HSE run on Fe2AgGa3 (P4/mmm, no. 123), at the lattice parameters of Fe2AgAl3 finished: net magnetic moment μ = 0.7 μB per atom
GGA-PBEsol run on MnCo3Fe2Ni2 (P-4m2, no. 115) (remark: not the ground state; doubtful) finished: net magnetic moment μ = 1.4 μB per atom
HSE run on Rb2SnH5F (I4mm, no. 107), +2.25% uniaxial deformation along [100] (remark: doubtful: two programs disagree under PBEsol) finished: min. F–1NN distance = 2.174 Å, longest F–X distance (X = first-shell neighbor) = 2.174 Å
HSE06+D3(BJ) run on Y4Bi2Se9 (P-1, no. 2) finished: calculated minimum direct band gap = 2.481 eV, hole effective mass (harmonic mean over directions) = 1.145 m_0
SCAN+rVV10 run on Cu2CaSiTe4 (I-42m, no. 121) finished: volume = 29 Å³ per atom
r²SCAN run on ScRuZn5 (P4/mmm, no. 123), (001) in-plane biaxial strain of +1.2% finished: volume = 17 Å³ per atom
HSE run on C9Fe3O9Te2 (P-1, no. 2), external pressure of 1 GPa finished: calculated minimum direct band gap = 2.689 eV
vdW-DF2 run on Ce2PdIn8 (P4/mmm, no. 123) finished: calculated VBM–CBM gap = 0.0 eV [expt.: band gap 0 eV (a metal, no gap)]
r²SCAN run on ordered Cu5Al0.5In0.5 (P-62m, no. 189) finished: a-axis length = 4.509 Å, c lattice constant = 8.502 Å, density = 8.621 g/cm^3, mean distance to the closest neighbouring atom = 2.557 Å
PET-OMAD-S (machine-learned potential) run on HfV2Ta6C6 (Immm, no. 71), (010) in-plane biaxial strain of -2.4% finished: volume = 12 Å³ per atom
LAK run on CaCoGe (P4/nmm), at 9 GPa finished: density of states within about 0.2 eV of the Fermi energy = 0.482 states/eV per atom
DFT-LDA run on PtTe2 (P63mc, no. 186) (remark: doubtful: it includes the strain energy of another functional's geometry) finished: relative energy (octahedral 1T polymorph taken as zero) = 35.27 meV per atom
HSE06@PBE run on SnS2, freestanding sheet finished: conduction band minimum below the vacuum level = 4.9 eV
HSE run on ordered Cd0.125Zn0.875O (P3m1, no. 156) finished: calculated VBM–CBM gap = 2.2 eV
GGA-PBEsol run on Pd6AlSb (P4/mmm, no. 123) (remark: doubtful: it relaxed to a cell whose proportions differ from the given one's by over 8%) finished: volume = 15 Å³ per atom
BEEF-vdW run on Y5Ge2O12 (C2/m, no. 12) finished: density of states within about 0.4 eV of the Fermi energy = 0.694 states/eV per atom
r²SCAN run on CsCl-type BaO (Pm-3m) finished: density = 6.970 g/cm^3, a-axis length = 3.318 Å [expt.: BaO (Fm-3m): density 5.992 g/cm³]
M08-SO run on C8H4N2S2 (P21/c) finished: calculated minimum direct band gap = 6.331 eV
r2SCAN+rVV10 run on Fe6C3N2 (R-3m, no. 166), external pressure of 4 GPa finished: volume = 9 Å³ per atom
GAM run on CsOsBr6 (R-3m, no. 166), external pressure of 1 GPa finished: largest local spin magnetic moment μ_spin = 1.954 Bohr magnetons
BEEF-vdW run on K2PdBr6 (R-3, no. 148) finished: formation energy = -1.1 eV atom⁻¹
GGA-PBEsol run on Li2GaMnSe4 (P2/m, no. 10), ↑↓↑↓ spin stacking of (100) planes finished: density = 5.108 g/cm^3, mean distance to the closest neighbouring atom = 2.580 Å
PET-OMat-S (machine-learned potential) run on SrMgAg2In2 (P-3m1, no. 164), (0001) in-plane biaxial strain of +0.5% finished: volume = 26 Å³ per atom
r²SCAN run on Ag12Bi3Sn (P4/mmm, no. 123) finished: bulk modulus = 83 GPa